Calculated properties

formula; space group; case; theory; mean width of the phonons, as a share of their frequency, at 300 K by the Boltzmann equation in a learned potential [%]
CuAuInAlTe4; I-4; temperature: 300; Boltzmann equation in PET-MAD, on a structure that the potential relaxed and DFT didn't; 13.34